Computed values

[r2SCAN ΔSCF] amorphous In-Ga oxide (In:Ga = 2:1), metal atom (of those within 4 Å) whose 1s level changes most at interstitial H (charge +1) (remark: not checked against measurements; a learned potential made the glass; some sites include a lasting rearrangement of the glass): intersite spread in the chemical shift of the In 3d photoelectron binding energy (1σ, restricted to the 6 sites where that atom is In) = 0.23 eV